Calculated properties

We ran HSE06 hybrid DFT on HfTaNbC$_2$ (space group Imm2) (+1% biaxial strain in the (001) plane) and found that its computed E$_{gap}$ is 0.00 eV.
When Cs4BiSb3N4 (space group Cm) is calculated with TM (remark: doubtful: it includes the strain energy of another functional's geometry), the formation energy per atom is -0.28 eV per atom.
We ran PET-MAD-S 1.6 (machine-learned potential) on Ga4BP5 (space group I-4m2) and found that its elastic stiffness c44 is 78.71 GPa, its ν (Hill average) is 0.220, its estimated Vickers hardness (empirical correlation) is 9.601 GPa, its longitudinal sound velocity v$_l$ (polycrystalline) is 6.626 km s⁻¹, its speed of sound (shear waves, polycrystal) is 3.969 km s⁻¹ and its Θ$_D$ (elastic) is 496.2 K.
When Ba2Y2O5 (space group C2/m) (-4.5% uniaxial strain along [100], other dimensions held) is calculated with ωB97X, the computed E$_g$ (direct) is 9.278 eV.
When ZrPdSn (space group P63mc) is calculated with r2SCAN meta-GGA, the formation energy per atom is -0.79 eV per atom.
When WTiSi$_2$C$_4$ (space group P3m1) is calculated with HSE06 hybrid DFT (remark: doubtful: the average over energy may be far from the value at the Fermi level itself, and can even change the other way), the DOS near E$_F$ (about ±0.2 eV) is 0.237 states/eV per atom.
When Rb$_3$CuI$_2$ (space group Immm) is calculated with HSE03, the computed E$_g$ (direct) is 2.554 eV, the hole conductivity effective mass (directional harmonic mean) is 1.903 mₑ, the G$_{Hill}$ is 4.57 GPa, the Young's modulus (Voigt–Reuss–Hill average) is 11.64 GPa, the ν (Hill average) is 0.273 and the longitudinal sound velocity v$_l$ (polycrystalline) is 2.160 km s⁻¹.
When Sc$_2$GaN$_3$ (space group I4/mmm) (at 6 GPa) is calculated with HSE06 hybrid DFT, the lattice constant a is 3.111 Å, the lattice constant c is 13.05 Å, the calculated density is 5.300 g/cm^3, the ⟨d$_{NN}$⟩ is 2.129 Å, the shortest center-to-vertex distance in the N coordination polyhedron is 2.127 Å and the d$_{max}$ from N to its first coordination shell is 2.270 Å.
We ran PET-MAD-S 1.6 (machine-learned potential) on ZrRuAl$_2$ (space group F$\bar{4}$3m) and found that its formation energy per atom is -0.58 eV per atom.
When CuFeSe2 (space group P-4m2) is calculated with DFT-LDA (remark: not the ground state), the DOS near E$_F$ (about ±0.2 eV) is 1.007 states/eV per atom, the average Fermi velocity is 1.937 10⁵ m/s, the degree of spin polarisation around E$_F$ is -33.37 % and the largest local spin magnetic moment μ$_{spin}$ is 2.799 Bohr magnetons.
When InScGe$_2$O$_7$ (space group C2) is calculated with r2SCAN meta-GGA, the static dielectric constant is 13.6.
When SnGeSi$_4$ (space group I$\bar{4}$m2) (-1.5% biaxial strain in the (001) plane) is calculated with r2SCAN meta-GGA, the lattice constant a is 3.935 Å, the lattice constant c is 17.25 Å, the calculated density is 3.777 g/cm^3, the ⟨d$_{NN}$⟩ is 2.401 Å, the shortest center-to-vertex distance in the Sn coordination polyhedron is 2.543 Å and the d$_{max}$ from Sn to its first coordination shell is 2.543 Å.
When In$_4$AlP$_5$ (space group I$\bar{4}$m2) is calculated with DFT (PBEsol), the average volume per atom is 24.3 A^3/atom.
We ran SevenNet-0 (machine-learned potential) on AgCu$_2$GaO$_4$ (space group I$\bar{4}$2m) and found that its formation energy per atom is -0.80 eV per atom.
We ran DFT (PBEsol) on In$_2$Al$_2$PAs$_3$ (space group P3m1) and found that its average volume per atom is 24.8 A^3/atom.
We ran HSE06 hybrid DFT on CuMoO4-III (space group P-1) (-3% biaxial strain in the (010) plane) (remark: not the ground state) and found that its net spin moment is 0.17 Bohr magnetons per atom.